Calculated properties

- one adsorbed Fe atom on an Rh(111) substrate: DFT (PBEsol) closest Rh separation at the diffusion saddle point (lowest-barrier hop) 2.28 Å, adatom height at the transition state of the easiest hop, relative to the clean surface's outermost atom 1.78 Å, q_Bader at the saddle point of the easiest hop 0.49 e, absolute value of the Hirshfeld-projected spin moment on the adatom, easiest-hop TS 3.35 Bohr magnetons
- surface reaction Mo(NH2)Br3(ads) + H(ads) → Mo(NH2)Br2(ads) + HBr(ads) on Mo/N-terminated β-Mo2N(001): rev-vdW-DF2 (remark: this method missed its lab check; the path's real top is probably higher; only an estimate, as no saddle converged) barrier height from the separately adsorbed reactants 2.52 eV
- amorphous In-Ga-Zn oxide (In:Ga:Zn = 4:2:3), In atom (with a share of the trapped electrons; neighbours O at 2.13, 2.17 and 2.25 Å; nearest metal In at 2.95 Å; 1.88 Å from the defect) at an O vacancy with one H 3.5 Å away (charge -1; as H on metal; the missing O was bonded to 3 In and 1 Zn; the metals nearest to the vacant site are In at 1.9 Å, In at 2.2 Å, In at 2.2 Å, In at 2.4 Å and Zn at 2.9 Å): HSE06 on r²SCAN geometries (remark: such values missed their lab check, which had only other elements; a learned potential made the glass; it may ionize in a larger cell; metals trap two of the electrons, and in HSE06 such forms are almost never as stable as charge +1) ¹¹⁵In quadrupolar coupling constant C_Q -237 MHz, EFG asymmetry parameter η 0.62
- first intermediate species in the splitting of the In–P linkage of In(OH)2(H2O)–PH2 (a molecular cluster model of InP) by HF attack in water, 6 further explicit waters, etchant at 1 mol/L, a path on which the metal first binds the new group; at this point: with the bond whole and no new group other than water on the metal: B3LYP-D4/C-PCM d(In–P) for the bond to the leaving group 2.728 Å
- θ-Al2O3 [C2/m], vacancy of Al, on the Al site with 4 O neighbours at a mean 1.77 Å, net spin 3 μB at charge 0 and 2 μB at charge -1: DFT (r2SCAN) (remark: the spin is unsure; such values missed their lab check) ħω_eff, charge state q = 0, along the 0/-1 configuration coordinate 46 meV, E_rel (q = -1, from the q = 0 geometry) 1.02 eV, Huang–Rhys factor on the q = -1 potential energy surface, starting from the q = 0 structure 15, ħω_eff, charge state q = -1, along the 0/-1 configuration coordinate 57 meV, emission linewidth at 0 K for electron capture by the 0 charge state 0.61 eV
- binding of the NO3⁻ anion to [Ba(H2O)9]²⁺ yielding [Ba(NO3)(H2O)8]⁺ + H2O in water, ligand, in any protonation state: nitrate: PBE0-D3(BJ)/SMD//B3LYP-D4 with no outer waters (remark: the same calculation in ωB97M-V/SMD missed its lab check; the method's mean absolute error on like measurements is 10.0 log units) log₁₀ K_bind (25 °C) 0.9
- Cl diffusion along the Σ5(210)[001] STGB in fcc Au: DFT (r2SCAN) (remark: this method missed its lab check; may depend on the cell's width) Cl–V pair migration energy along [1-20] (Au sites) 0.77 eV, migration energy of the Cl interstitial or interstitialcy along [001] 0.57 eV, migration energy of the Cl interstitial or interstitialcy along [1-20] 0.54 eV
- inward diffusion of C at the Al-terminated Al3Ta(110) surface, 1.4 C atoms/nm², from its most stable site up to 2.15 Å deep to that 2.15 to 5 Å deep: r²SCAN+rVV10 + harmonic transition-state theory on rescaled rev-vdW-DF2 geometries and vibrations (remark: not checked against measurements; a whole plane shifted sideways, so it may depend on the slab's size; a lower route may have been missed) log₁₀(k/s⁻¹) at 200 °C -15.2, log₁₀(k/s⁻¹) at 300 °C -10.2, log₁₀(k/s⁻¹) at 400 °C -6.8
- TiO2/HfO2 superlattice (rutile phase, (101) stacking), period of 3 + 1 cation planes, relaxed to zero stress, Pc symmetry, axes referred to ideal rutile: DFT (PBEsol) (remark: not checked against measurements; the rutile cell can't hold a distortion that may lower it; functionals disagree on whether it's polar; the cell is polar, so this may be a frozen ferroelectric's response; undoped rutile TiO2 comes out much too soft) formal-charge ionic polarization 12.3 μC/cm2
- reaction Me-amd* → CH3NC(CH2)NCH3* + H* on Al/Cu-terminated θ-CuAl2(101), Me-amd: N,N'-dimethylacetamidinate: harmonic transition-state theory on r²SCAN+rVV10//rev-vdW-DF2 (remark: the same calculation in rev-vdW-DF2 missed its lab check on barriers) log10(kf/s⁻¹) at 200 °C 1.5, log10(kf/s⁻¹) at 300 °C 3.4, log10(kf/s⁻¹) at 400 °C 4.7, log10 of the reverse rate coefficient in s⁻¹ per surface site at 300 °C, for unit coverages of the reacting species 7.1
- perovskite CaTiO3 with 2 Ca replaced by Bi and 2 Ti by Sc in a supercell of 8 formula units, single SQS, relaxed to zero stress: HSE06 on r²SCAN+rVV10 geometries (remark: not checked against measurements; the perovskite cell's tilts and polarity may come from its cation order) formation energy relative to 0.75 perovskite CaTiO3 + 0.25 perovskite BiScO3 93.4 meV per formula unit
- ZnO:H (P6₃mc) with [H] = 5.9×10²⁰ cm⁻³ (1.39% of O sites), non-SOC calculation, ordered array of neutral impurities, host at its undoped r2SCAN lattice constants: DFT (r2SCAN) (remark: not checked against measurements) doping shift ΔEv of the lowest-energy component of the split VB edge -0.277 eV, lowest-sublevel spectral weight of the split valence band edge Ev 11 %, doping shift ΔEv of the second-lowest-energy component of the split VB edge 0.008 eV, spectral weight of the second-lowest sublevel of the split valence band edge 84 %
- a C vacancy near the interface of SiO2 on 4H-SiC(1-100), 1.2 Å into the 4H-SiC from interface 2, at a site bonded to 4 Si, Fermi level at the VBM of 4H-SiC, against graphite: DFT (r2SCAN) (remark: one site in one model; not checked against measurements) formation energy, charge state +1 3.39 eV, formation energy, charge state 0 4.44 eV, formation energy, charge state -1 6.76 eV
- 3C-SiC [#216], silicon vacancy adjacent to a nitrogen substitutional on carbon (V(Si)–N(C)), 3C, q = -1, C_3v: DFT (r2SCAN) average distance between the defect N atom and 3 neighboring Si atoms 1.771 Å, total spin moment m_spin 2 Bohr magnetons
- Zr2Al2O7 (amorphous), one triplet O2 molecule, most favorable site in one cell, center to nearest glass atom 2.56 Å before insertion, shortest contact after insertion 2.24 Å for O–Al: r²SCAN on r²SCAN+rVV10 geometries (remark: not checked against measurements; a learned potential made the glass; the search can miss sites where the gas takes an electron or reacts) energy of solution from the gas phase (negative if energetically favourable) 1.09 eV
- ZrSiO4 [#141], titanium substitutional on silicon (Ti(Si)): hybrid DFT (HSE06) (remark: this method missed its lab check on levels) zero-phonon line (ZPL) for hole capture at q = -1 5.40 eV, relaxation energy E_rel (hole capture, initial charge -1) 1.14 eV, ⟨ħω⟩ (h⁺ capture, initial q = -1) 92 meV, lower bound to the Huang-Rhys S factor for hole capture at a centre in charge state -1 12.4, ΔEb (classical, nonradiative hole capture, q = -1) 3.98 eV, photoluminescence peak energy for radiative recombination of a valence-band hole with the defect in charge state -1 4.26 eV